Q: What does r²SCAN give for the neutral Hᵢ defect in BiSrBS₄ (No. 2) (simulation box of 28 atoms)?
A: The largest shift of a host atom is 0.326 Å.

Q: What does r²SCAN give for a neutral Ti interstitial in Ba3Ti2InO9 (P-3m1) (30-atom cell)?
A: The largest shift of a host atom is 0.935 Å.

Task: estimate the r²SCAN result for the neutral Hfᵢ defect in Hf₄SiN₂ (No. 63) (simulation box of 42 atoms).
Answer: largest shift of a host atom 0.752 Å

Q: What does r²SCAN give for a neutral H interstitial in Sb4O5Br2 (P21/c) (44-atom cell)?
A: The largest shift of a host atom is 0.443 Å.